Substitutional Au on the Al site (Au_{Al}) in Al3 Ru2 (I4/mmm) (the lowest of the inequivalent sites) was studied in optB86b-vdW on r²SCAN geometries (remark: not checked against measurements), where its Au impurity formation energy, referenced to bulk Au and bulk Al equals 2.05 eV. an extra Ta atom in amorphous Hf41Si11N48 (relaxed from the largest voids, mean over sites) was studied in RPBE on r²SCAN geometries (remark: not checked against measurements; a learned potential made the glass), where its E_sol (ref. bulk Ta) equals 0.97 eV. Substitutional Ge on the Si site (Ge_{Si}) in ruthenium monosilicide (RuSi) (Pm-3m) (rich limits set by the pure elements or spontaneous vacancies, ignoring other compounds) was studied in RPBE on r²SCAN geometries (remark: not checked against measurements), where its dissolution energy of Ge from bulk Ge (Ru-rich) equals 0.43 eV and its dissolution energy of Ge from bulk Ge (Si-rich) equals 0.90 eV. Within PBEsol on r²SCAN geometries, substitutional Fe on the Mo site (Fe_{Mo}) in molybdenum monocarbide (MoC) (P-6m2) (remark: not checked against measurements) is found to have a Fe impurity formation energy, referenced to bulk Fe and bulk Mo of 1.62 eV. Substitutional Fe on the Ir site (Fe_{Ir}) in iridium oxide (IrO₂) (P4₂/mnm) (rich limits set by the pure elements or spontaneous vacancies, ignoring other compounds) was studied in PBEsol on r²SCAN geometries (remark: not checked against measurements), where its dissolution energy of Fe from bulk Fe (Ir-rich) equals -1.01 eV and its dissolution energy of Fe from bulk Fe (O-rich) equals -3.67 eV. Within DD-PBE0 on r²SCAN geometries, an extra Sb atom in phosphosilicate glass with one P to eight Si (charge +2, Fermi level at mid-gap, mean over cells' lowest sites) (remark: not checked against measurements; the glass is a bond-switching model) is found to have a solution energy relative to a free antimony atom of 0.46 eV. Substitutional Rh on the Si site (Rh_{Si}) in niobium disilicide (NbSi₂) (P6₂22) was studied in r²SCAN (remark: not checked against measurements), where its Rh impurity formation energy, referenced to bulk Rh and bulk Si equals 1.16 eV. Within PBEsol on r²SCAN geometries, substitutional Re on the vanadium site (Re_{V}) in vanadium nitride (VN) (P-6m2) (remark: not checked against measurements) is found to have a Re impurity formation energy, referenced to bulk Re and bulk V of 2.06 eV. Substitutional Ru on the Al site (Ru_{Al}) in Al1 Os1 (Pm-3m) was studied in r²SCAN (remark: not checked against measurements), where its Ru impurity formation energy, referenced to bulk Ru and bulk Al equals 1.77 eV. Within RPBE, the He interstitial (Heᵢ) in cobalt (Co) (P6₃/mmc) (ferromagnetic, most stable site, He next to 3 Co, He taken from He gas) (remark: not checked against measurements) is found to have an energy of solution ΔE_sol (ZPE not included) of 4.73 eV and an E_sol (with ZPE) of 4.82 eV. Interstitial In in Ni2Si (Pnma) was studied in optB86b-vdW on r²SCAN geometries (remark: not checked against measurements; it pushes an atom of Si off its site), where its dissolution energy of In, referenced to bulk In equals 4.84 eV. The Br interstitial (Brᵢ) in palladium (Pd) (Fm-3m) (most stable site, Br next to 6 Pd, Br taken from Br2 gas) was studied in r²SCAN (remark: not checked against measurements; run without spin, though r2SCAN would give the crystal moments; the small cell strains the interstitial, raising its energy), where its energy of solution ΔE_sol (ZPE not included) equals 3.93 eV and its E_sol (with ZPE) equals 3.97 eV. Substitutional Pd on the N site (Pd_{N}) in dititanium nitride (Ti₂N) (P4₂/mnm) was studied in optB86b-vdW on r²SCAN geometries (remark: not checked against measurements), where its Pd impurity formation energy, referenced to bulk Pd and N₂ equals 7.22 eV. Interstitial N in Ni3Al (Pm-3m) (most stable site, N next to 6 Ni, N taken from NH3 with release of H2) was studied in PBEsol on rescaled r²SCAN geometries (remark: not checked against measurements; run without spin, though r2SCAN would give the crystal moments), where its energy of solution ΔE_sol (ZPE not included) equals 0.58 eV and its impurity solution energy after r2SCAN zero-point correction equals 0.19 eV. Within PBEsol on r²SCAN geometries, Ge on Ti's site in Ti2CN (I41/amd) (an ordered alloy) (remark: not checked against measurements) is found to have a Ge impurity formation energy, referenced to bulk Ge and bulk Ti of 5.55 eV. Within optB86b-vdW on r²SCAN geometries, substitutional Be on the C site (Be_{C}) in tantalum carbide (TaC) (Fm-3m) (rich limits set by the pure elements or spontaneous vacancies, ignoring other compounds) (remark: not checked against measurements) is found to have a dissolution energy of Be from bulk Be (Ta-rich) of 1.26 eV and a dissolution energy of Be from bulk Be (C-rich) of 1.85 eV. interstitial P in amorphous W₆₄B₂₀N₁₆ (relaxed from the largest voids, mean over sites) was studied in PBEsol on r²SCAN geometries (remark: not checked against measurements; a learned potential made the glass), where its E_sol (ref. bulk P) equals -0.41 eV. Within RPBE on r²SCAN geometries, substitutional Sn on the Mo site (Sn_{Mo}) in molybdenum mononitride (MoN) (Pnma) (remark: not checked against measurements; the perfect host can distort, which makes this less sure) is found to have a Sn impurity formation energy, referenced to bulk Sn and bulk Mo of 4.09 eV. Within r²SCAN, an extra Sr atom in amorphous AlN (charge +2, Fermi level at mid-gap, mean over cells' lowest sites) (remark: not checked against measurements; a learned potential made the glass; the glass settled further in some cells) is found to have an E_sol (ref. bulk Sr) of 0.23 eV and a solution energy relative to a free strontium atom of -1.60 eV. Re on Mo's site in Mo2C (Pbcn) (rich limits set by the pure elements or spontaneous vacancies, ignoring other compounds) was studied in optB86b-vdW on r²SCAN geometries (remark: not checked against measurements), where its dissolution energy of Re from bulk Re (Mo-rich) equals 0.55 eV and its dissolution energy of Re from bulk Re (C-rich) equals 0.27 eV. Within r²SCAN, Be_i in CDO (SiCOH), CH3/Si = 2/3 (charge +1, Fermi level at mid-gap, mean over cells' lowest sites) (remark: not checked against measurements; the glass is a bond-switching model) is found to have an E_sol (ref. bulk Be) of 2.02 eV and a solution energy relative to a free beryllium atom of -1.78 eV. Substitutional vanadium on the Ru site in ruthenium aluminide (RuAl) (Pm-3m) was studied in r²SCAN (remark: not checked against measurements), where its V impurity formation energy, referenced to bulk V and bulk Ru equals 0.62 eV. Within RPBE on r²SCAN geometries, substitutional Y on the Mo site (Y_{Mo}) in molybdenum phosphide (MoP) (P-6m2) (remark: not checked against measurements) is found to have an Y impurity formation energy, referenced to bulk Y and bulk Mo of 0.52 eV. Oxygen trapped by the nitrogen vacancy in zirconium nitride (ZrN) (Fm-3m) (O next to 6 Zr, including the vacancy's formation, O taken from O2 gas, removed N referred to the pure element) was studied in RPBE on rescaled r²SCAN geometries (remark: not checked against measurements), where its energy of solution ΔE_sol (ZPE not included) equals -1.42 eV and its impurity solution energy after r2SCAN zero-point correction equals -1.40 eV. Within r²SCAN, substitutional Mo on the Sc site (Mo_{Sc}) in Al1 Sc1 (Pm-3m) (remark: not checked against measurements) is found to have a Mo impurity formation energy, referenced to bulk Mo and bulk Sc of 1.74 eV. Ca on Al's site in Al3Sc (Pm-3m) (rich limits set by the pure elements or spontaneous vacancies, ignoring other compounds) was studied in optB86b-vdW on r²SCAN geometries (remark: not checked against measurements), where its dissolution energy of Ca from bulk Ca (Al-rich) equals 1.82 eV and its dissolution energy of Ca from bulk Ca (Sc-rich) equals 1.18 eV. Within optB86b-vdW on r²SCAN geometries, the Be interstitial (Beᵢ) in N6 Ta5 (P6₃/mcm) (remark: not checked against measurements) is found to have a dissolution energy of Be, referenced to bulk Be of 0.91 eV. Within HSE06 on r²SCAN geometries, an interstitial Au atom in fluorinated silicate glass (SiOF) containing 7% F (charge -1, Fermi level at mid-gap, mean over cells' lowest sites) (remark: not checked against measurements; the glass is a bond-switching model) is found to have a solution energy relative to a free gold atom of 1.48 eV. Within r²SCAN, Ru on Al's site in Al (Fm-3m) (remark: not checked against measurements) is found to have a dissolution energy of Ru, referenced to bulk Ru of -1.75 eV. Ti on Rh's site in RhSi (Pnma) was studied in optB86b-vdW on r²SCAN geometries (remark: not checked against measurements), where its Ti impurity formation energy, referenced to bulk Ti and bulk Rh equals 0.94 eV. Within r²SCAN+rVV10 on r²SCAN geometries, interstitial Mo in amorphous TeO₂ (charge +3, Fermi level at mid-gap, mean over cells' lowest sites) (remark: not checked against measurements; a learned potential made the glass) is found to have an E_sol (ref. bulk Mo) of -1.30 eV and a solution energy relative to a free molybdenum atom of -7.29 eV. Within r²SCAN, the Sn interstitial (Snᵢ) in nickel disilicide (NiSi₂) (Fm-3m) (remark: not checked against measurements; it pushes an atom of Si off its site) is found to have a dissolution energy of Sn, referenced to bulk Sn of 5.79 eV.